Simulation summary

At the r2SCAN level, Gd8Rh5C12 in C2/m shows an elastic stiffness constant C44 of 55.1 GPa, an elastic stiffness constant C55 of 74.3 GPa, an elastic stiffness constant C66 of 49.6 GPa, an elastic stiffness constant C15 of -26.8 GPa, an elastic stiffness constant C25 of 8.7 GPa and an elastic stiffness constant C35 of -31.6 GPa.